{"compound": "CoMnNiV", "space_group": "Pmmm, orthorhombic", "method": "PBEsol", "remark": "doubtful", "magnetic moment [μB/atom]": 0.39}
{"compound": "Ge4IrPd2", "space_group": "P-1, triclinic", "method": "r²SCAN+rVV10", "calculated band gap [eV]": 0.00}